According to r2SCAN with HSE06 band edges, a N_{F} center in Y(CN₂)F in P2₁/m has a double donor level (2+/+) above E_v of 0.12 eV, a double donor level (2+/+) below E_c of 4.44 eV, a donor level (+/0) above E_v of 1.39 eV, a donor level (+/0) below E_c of 3.17 eV, an acceptor level (0/-) above E_v of 2.42 eV and an acceptor level (0/-) below E_c of 2.14 eV.
At the r2SCAN with HSE06 band edges level, a N_{Si} center in K-phase YSiO₂N in C2/c (8f (0.22, 0.46, 0.12), growth conditions giving the lowest defect formation energy) (remark: further charges may be stable; By its imaginary polar vibration the perfect crystal would distort at 0 K, and these numbers are for the undistorted form) shows an E_f(q = +1, E_F = E_VBM) of 5.25 eV, an E_f(q = 0, E_F = E_VBM) of 7.93 eV, an E_f(q = -1, E_F = E_VBM) of 10.08 eV, an E_f(q = -2, E_F = E_VBM) of 13.78 eV and an E_f(q = -3, E_F = E_VBM) of 17.44 eV.
According to DFT-HSE06, CuFe₂InSe₄ (110) in I4̄2m (CuInSe₂ termination above Se, from the bulk band edges) has a valence band maximum below the vacuum level of 5.7 eV.
At the r2SCAN with HSE06 band edges level, Mo on Ta's site in Ta2O5 in Cm (site 2a at 0.48 0 0.45) (remark: further charges may be stable) shows a number of unpaired electrons (q = +1) of 0.00, a number of unpaired electrons (q = 0) of 1, a number of unpaired electrons (q = -2) of 1 and a number of unpaired electrons (q = -3) of 2.
According to r2SCAN+rVV10 with HSE06 band edges, a Seᵢ center in TlDySe₂ in R3̄m (remark: further charges may be stable) has a number of unpaired electrons (q = 0) of 0.00, a number of unpaired electrons (q = -1) of 1 and a number of unpaired electrons (q = -2) of 0.00.
According to r2SCAN+rVV10 with HSE06 band edges, a Sbᵢ center in In₂AlSb₃ in I4̄m2 has a double donor level (2+/+) above E_v of 0.05 eV, a double donor level (2+/+) below E_c of 0.88 eV, an acceptor level (0/-) above E_v of 0.75 eV and an acceptor level (0/-) below E_c of 0.19 eV.
According to r2SCAN+rVV10 with HSE06 band edges, a N_{O} center in V₂O₅ in Cmcm (site (0, 0.25, 0.57), multiplicity 8, Wyckoff letter f) has a full width at half maximum of the emission band at 300 K for hole capture at charge -1 of 0.58 eV.
At the r2SCAN+rVV10 with HSE06 band edges level, a Hᵢ center in VOF₃ in P2₁/c shows a number of unpaired electrons (q = +1) of 0.00 and a number of unpaired electrons (q = 0) of 1.
At the r2SCAN with HSE06 band edges level, a Cl_{O} center in ZrSi₂O₆ in C2/c (site (0.14, 0.26, 0.21), multiplicity 8, Wyckoff letter f) (remark: further charges may be stable) shows a donor level (+/0) above E_v of 4.64 eV and a donor level (+/0) below E_c of 2.15 eV.
At the DFT-r2SCAN level, zinc dissolved at low concentration in V₂AlC MAX phase (remark: it replaces Al) shows a dissolution enthalpy under solute-saturated conditions of -0.05 eV and a volume difference relative to the pure host of -0.7 Å³ per solute atom.
According to DFT-r2SCAN, Zn₄O₃S (102) in I4̄2m (Zn termination above Zn₂O₃S, from the bulk band edges) has an E_vac − E_CBM of 4.9 eV.
At the DFT-r2SCAN level, Cu₃SnF₈ (001) in C222 (a half layer of CuF₂ termination above Cu) shows a surface relaxation Δz of the outer Cu atoms (relative to the slab center, outward positive) of -0.03 angstrom and a surface relaxation Δz of the outer F atoms (relative to the slab center, outward positive) of 0.17 angstrom.
According to PBE0, a W_{Hf} center in ordered Hf₀.₅Zr₀.₅O₂ in Pc (compositionally ordered alloy) (remark: some electrons of W_Hf(-3) may be the host's own) has a transition level (-/3-) above E_v of 5.42 eV.
At the DFT-r2SCAN level, electron self-trapping in Ba₂MgGe₂O₇ in P4̄2₁m shows a self-trapping energy E_ST of 0.24 eV, an energy level below the conduction band minimum of 2.33 eV and an energy cost of the lattice distortion of 2.09 eV.
At the DFT-HSE06 level, VTe₂ in P6̄m2 shows a calculated single-layer band gap of 0.61 eV.
At the r2SCAN with HSE06 band edges level, a F_{O} center in La₃YO₆ in R3̄ (18f (0.03, 0.21, 0.41), growth conditions giving the lowest defect formation energy) shows a ΔH_f (E_F = E_VBM + E_g/2) of -1.26 eV.
According to DFT-r2SCAN, Ba₂NbO₄ (103) in I4/mmm (a half layer of O termination above O and Ba) has a WF of 3.2 eV.
According to r2SCAN+rVV10, the (100) surface of NaPrTe2 in Fd-3m (ending in NaPrTe2 over NaPrTe2, from the bulk band edges) (remark: 4f levels left out) has a valence band maximum below the vacuum level of 5.0 eV.
According to DFT-r2SCAN, the (111) surface of ScAg2Al in Fm-3m (ending in Ag over Al) has a WF of 3.9 eV.
At the DFT-HSE06 level, an O_{P} center in CdP₂ in Pna2₁ (at (0.01, 0.73, 0.15), Wyckoff 4a) shows a transition level (+/-) above E_v of 1.16 eV and a transition level (+/-) below E_c of 0.95 eV.
According to r2SCAN with HSE06 band edges, a Te_{Ge} center in SrGeTeO₆ in P312 (remark: further charges may be stable) has a zero-phonon line (ZPL) for hole capture at q = +1 of 3.19 eV, a relaxation energy E_rel (hole capture, initial charge +1) of 1.31 eV, a mean phonon energy E_ph for capture of a hole by the +1 charge state of 71 meV, a Huang–Rhys factor S (lower bound, hole capture, q = +1) of 18.5, a classical barrier for nonradiative hole capture in charge state +1 of 0.67 eV and a peak photon energy emitted if hole capture by the +1 charge state is radiative of 1.88 eV.
According to DFT-r2SCAN, SrMg₂V₂O₈ (110) in I4₁cd (a half layer of O termination above O (out of MgV₂O₄), MgV₂O₃ (out of MgV₂O₄), a half layer of O and O) has a surface relaxation Δz of the outer O atoms (relative to the slab center, outward positive) of -0.16 angstrom.
At the r2SCAN+rVV10 level, NbBS in R3̄m shows an exfoliation energy normalised by in-plane area of 25.2 meV/Å², an exfoliation energy E_exf of 37 meV atom⁻¹, a density of states D(E_F) of the free-standing layer of 0.20 per eV per atom, a single-layer work function Φ of 5.81 eV and a monolayer thickness between outermost atomic centers of 6.44 angstrom.
At the DFT-r2SCAN level, α-Cr₅Al₈ (112̄0) (Al termination above Cr₂Al₃) shows an atom-projected moment m of the Cr atoms closest to the surface of 3.25 μ_B.